Computed values

## arsenic(III) selenide (As2Se3) (space group C2/m, #12), -3% [100] uniaxial strain
r²SCAN+D3(BJ) results
d_max from As to its first coordination shell: 2.816 angstrom
mean transverse strain ε_trans: 0.302 %

## Al4NAs3 (space group Amm2, #38), +3% (010) biaxial strain
DFT-r2SCAN results
d_max from As to its first coordination shell: 2.508 angstrom
out-of-plane strain normal to (010): -1.526 %

## In4NAs3 (space group Amm2, #38)
DFT-r2SCAN results
d_max from As to its first coordination shell: 2.691 angstrom

## Ga2Al3P4As (space group Imm2), -1.2% biaxial strain in the (010) plane
DFT-r2SCAN results
d_max from As to its first coordination shell: 2.423 angstrom
out-of-plane strain normal to (010): 0.709 %

## ordered In0.25Al0.75P0.25As0.75 (space group Pmm2, #25), -3% [010] uniaxial strain
DFT-r2SCAN results
d_max from As to its first coordination shell: 2.599 angstrom
mean transverse strain ε_trans: 0.752 %

## Cs4AuCuAs2 (space group C2/m, #12), -0.75% [100] uniaxial strain
DFT-r2SCAN results
d_max from As to its first coordination shell: 2.504 angstrom
mean transverse strain ε_trans: 0.330 %

## In5GaAs2Sb4 (space group C2, #5), +1.5% (001) biaxial strain
DFT-r2SCAN results
d_max from As to its first coordination shell: 2.725 angstrom
out-of-plane strain normal to (001): -1.248 %

## ordered Ga0.25Al0.75Sb0.75As0.25 (space group Pmm2, #25), -0.75% (100) biaxial strain
DFT-HSE06 results
d_max from As to its first coordination shell: 2.535 angstrom
out-of-plane strain normal to (100): 0.453 %

## Ag2AsS3 (space group Imm2), -3% biaxial strain in the (100) plane
DFT-PBEsol results
d_max from As to its first coordination shell: 2.388 angstrom
out-of-plane strain normal to (100): 1.947 %

## ordered AlP0.2As0.2Sb0.6 (space group Imm2, #44)
DFT-r2SCAN results
d_max from As to its first coordination shell: 2.503 angstrom

## ordered In0.75Al0.25As0.5Sb0.5 (space group Cmm2, #35)
DFT-HSE06 results
d_max from As to its first coordination shell: 2.683 angstrom

## InGa3NAs3 (space group Pm, #6), +2% (010) biaxial strain
DFT-r2SCAN results
d_max from As to its first coordination shell: 2.706 angstrom
out-of-plane strain normal to (010): -1.115 %

## Na2CuAs (space group Cmcm, #63), -2% [001] uniaxial strain
DFT-HSE06 results
d_max from As to its first coordination shell: 2.340 angstrom
mean transverse strain ε_trans: 0.544 %

## As4Se5 (space group P2_1/m, #11), under 1.5 GPa pressure
r²SCAN+D3(BJ) results
d_max from As to its first coordination shell: 2.506 angstrom
volume change: -7.287 %

## Li6YLuAs4 (space group C2/m, #12), +1% (100) biaxial strain
DFT-HSE06 results
d_max from As to its first coordination shell: 3.009 angstrom
out-of-plane strain normal to (100): -0.338 %

## ordered Ga0.75Al0.25P0.25As0.75 (space group Pmm2, #25), -0.75% [010] uniaxial strain
DFT-r2SCAN results
d_max from As to its first coordination shell: 2.446 angstrom
mean transverse strain ε_trans: 0.169 %